an Au<sub>3</sub>W gate on SiO<sub>2</sub> was studied in r2SCAN meta-GGA (remark: a learned potential made the glass), where its effective gate work function φ<sub>m</sub>,eff equals 4.78 eV, its electrode work function (WF) after interface cleavage equals 4.88 eV and its unrelaxed work of separation equals 0.213 J/m².
a W<sub>3</sub>Rh gate on ZrO<sub>2</sub> was studied in r2SCAN meta-GGA (remark: a learned potential made the glass; this method failed a lab check: effective work function on HfO₂), where its effective gate work function φ<sub>m</sub>,eff equals 4.17 eV.
Hf3Ta on amorphous HfO2 was studied in r2SCAN meta-GGA (remark: a learned potential made the glass; this method failed a lab check: effective work function on HfO₂), where its effective gate work function φ<sub>m</sub>,eff equals 3.52 eV.
a W<sub>3</sub>Cr gate on ZrO<sub>2</sub> was studied in r2SCAN meta-GGA (remark: a learned potential made the glass; this method failed a lab check: effective work function on HfO₂), where its effective gate work function φ<sub>m</sub>,eff equals 4.02 eV.